| crystal | space group | system | theory | remark | result |
|---|---|---|---|---|---|
| Hf2NiC | Cmcm | (110) surface, 16.4 Å film | GGA-PBEsol | - | E_surf 2.7 J/m2 |
| Hf2TaS4Se2 | No. 8 | - | HISS | - | electronic density of states near the Fermi level (within about 0.4 eV) 0.363 states/eV per atom |
| (10-10)-oriented VCaGe3 surface | No. 194 | t_film = 15.9 Å | r²SCAN | - | electronic density of states near the Fermi level (within about 0.2 eV) 0.312 states/eV per atom |
| In6PAs4Sb | No. 156 | neutral indium vacancy (V_In) (site 2 of 6), 36-site supercell | PBE0 | doubtful: the moment doesn't fit the electron count, so bands are partly filled on this k-mesh | computed largest energy gap near the Fermi level 0.379 eV; computed gap between the highest occupied and lowest unoccupied levels 0.000 eV; total spin moment m_s of the cell 2 μ_B; highest spin moment of any atom 0.393 μ_B |
| (110)-oriented SnPb4S5 surface | No. 87 | t_film = 13.1 Å | GGA-PBEsol | - | conduction band minimum below the vacuum level 3.5 eV |
| Al4PdY5 | No. 123 | neutral antisite yttrium on the aluminum sublattice (Y_Al) (8-fold site), supercell size: 40 atoms, reference: pure elements | PET-OMat-S (machine-learned potential) | - | formation energy E_f 1.4 eV |
| Cu3YP2 | No. 164 | - | PET-OMat-S (machine-learned potential) | - | elastic modulus C11 207.8 GPa; elastic modulus C12 95.59 GPa; elastic modulus C13 70.15 GPa; elastic modulus C33 147.5 GPa; elastic modulus C44 18.86 GPa |
| (110)-oriented In2RhIr surface | No. 225 | t_film = 4.5 Å | HISS+SOC | doubtful | electronic density of states near the Fermi level (within about 0.2 eV) 0.509 states/eV per atom |